crystal  symmetry  theory  calculated band gap E<sub>g</sub> [eV]
intermetallic Pt<sub>2</sub>Ga  Pnma  r²SCAN  0.00